Computed values

| Crystal | Symmetry | System | measured | Theory | Remark | Result |
|---|---|---|---|---|---|---|
| MnVAlB2 | C2/m | - | - | MACE-MPA-0 (machine-learned potential) | - | G_VRH 138.1 GPa; VRH Young's modulus 342.5 GPa; highest Γ-point phonon frequency of the simulation cell 816.2 cm⁻¹; mixing energy relative to Mn2AlB2 and V2AlB2 in the Cmmm structure 30.76 meV atom⁻¹; Poisson's ratio (Hill) 0.240; longitudinal sound velocity vl (polycrystalline) 8.697 km s⁻¹ |
| rocksalt MgS(001) | - | film 10.4 angstroms in thickness | - | PBEsol | - | surface energy per unit area 0.49 J/m^2 |
| Cl2NiO8 | R-3 | two-dimensional structure, 2 monolayers | - | rev-vdW-DF2 | - | mean NN distance 1.512 Å; distance between the outermost atomic planes 13.71 Å; average interlayer distance d 7.353 Å |
| N7Sc4Y3 | C2/m | - | - | PBE | - | mean bond length at the Y site for 6-fold coordination 2.393 Å |
| ClTl(001) | Fm-3m | film 16.3 angstroms in thickness | - | PBE0@PBE | - | EA 2.25 eV |
| NbSTe | R3m | - | - | PBE+D3(BJ) | - | a-axis lattice constant 3.458 Å; c 18.75 Å; volumetric mass density 6.482 g/cm3; mean NN distance 2.569 Å; average interlayer distance d 6.248 Å |
| AlN | - | slab cut parallel to the (110) plane, ~11 Å thick, outermost Al replaced by Ga | - | HSE06@PBE | - | EA 3.14 eV |
| Al4CuPt(101) | P4/mmm | film 6.7 angstroms in thickness | - | PBEsol | - | surface energy per unit area 1.30 J/m^2 |
| ordered Ta0.25Nb0.75P | Pmm2 | Zr replacing Nb (Zr(Nb)) (site 3 of 3), doped at 1 in 12, biaxially strained by -1.2% in the (010) plane (tetragonal {100}) | - | PBEsol | doubtful: the average over energy may be far from the value at the Fermi level itself, and can even change the other way | density of states within about 0.4 eV of the Fermi energy 0.342 states/eV per atom |
| pyrite-type PtSb2 | - | - | - | PBE | - | density of states within about 0.4 eV of the Fermi energy 0.201 states/eV per atom |
| Al3As2In2P3(11-20) | R3m | film 6.1 angstroms in thickness | - | PBEsol | - | mean NN distance 2.398 Å; film thickness (nucleus to nucleus) 4.627 Å; shortest interatomic distance d_min 2.317 Å |
| MoNbSe4 | P-6m2 | Bi replacing Mo (Bi(Mo)), 1-in-4 replacement | - | optB88-vdW | doubtful: it includes the strain energy of another functional's geometry | substitution energy E_sub 4.05 eV |
| TiNiGeV | Pmn21 | (100) surface, 8.4 Å film | - | optB86b-vdW | doubtful: it includes the strain energy of another functional's geometry | surface energy per unit area 1.98 J/m^2 |
| ClCs(110) | Pm-3m | film 14.0 angstroms in thickness | bulk ClCs (ClCs type, Pm-3m): band gap = 8.3 eV (mostly low-temperature values) | HSE06@PBE | - | theoretical band gap Eg 5.73 eV |
| C3ScZr2 | I4/mmm | neutral B interstitial (B(i)), 30-atom supercell | - | LDA | - | maximum change in position of a host atom 0.299 Å |
| Ag2BiLi4Sb | P-4m2 | - | - | AM05 | doubtful: it includes the strain energy of another functional's geometry | mixing energy relative to Li2AgBi and Li2AgSb in the F-43m structure 2.139 meV atom⁻¹ |